According to DFT-PBE, IrRuSi2 in Pmn21 (on the lattice of IrNiSi2) has an average distance from each atom to its closest neighbor of 2.392 Å and an average Ru-site bond length (10 nearest neighbors) of 2.585 Å. At the DFT-r2SCAN level, Ta5V3N8 in Fmm2 (+3.38% shear strain between [001] and [100]) shows an average distance from each atom to its closest neighbor of 2.128 Å, a min. N–1NN distance of 2.111 Å and a maximum first-shell N–neighbour separation r_max of 2.235 Å. At the DFT-PBE level, Ge5SiN8 in F-43m (+3% biaxial strain in the (111) plane, other dimensions held) shows an average distance from each atom to its closest neighbor of 1.935 Å, a min. N–1NN distance of 1.835 Å and a maximum first-shell N–neighbour separation r_max of 2.073 Å. At the DFT-PBEsol level, Co2Ag in I4/mmm (-3.6% biaxial strain in the (001) plane, other dimensions held) shows an average distance from each atom to its closest neighbor of 2.395 Å, a min. Co–1NN distance of 2.305 Å and a maximum first-shell Co–neighbour separation r_max of 2.305 Å. At the PBE+D3(BJ) level, 2H-WSSe (+1.8% shear strain between [0001] and [11-20]) shows an average distance from each atom to its closest neighbor of 2.450 Å, a min. Se–1NN distance of 2.529 Å and a maximum first-shell Se–neighbour separation r_max of 2.532 Å. At the DFT-PBEsol level, CdZnGe4O10 in Amm2 (-2.4% biaxial strain in the (001) plane, other dimensions held) shows an average distance from each atom to its closest neighbor of 1.860 Å, a min. Zn–1NN distance of 1.921 Å and a maximum first-shell Zn–neighbour separation r_max of 2.263 Å. At the DFT-PBE level, Li2CdSiTe4 in I-4 (+2.25% shear strain between [100] and [001]) shows an average distance from each atom to its closest neighbor of 2.643 Å, a min. Te–1NN distance of 2.540 Å and a maximum first-shell Te–neighbour separation r_max of 2.861 Å. At the DFT-PBEsol level, Co3Ir2Si10 in R-3m (-2.4% biaxial strain in the (010) plane, other dimensions held) shows an average distance from each atom to its closest neighbor of 2.256 Å, a min. Ir–1NN distance of 2.381 Å and a maximum first-shell Ir–neighbour separation r_max of 2.467 Å.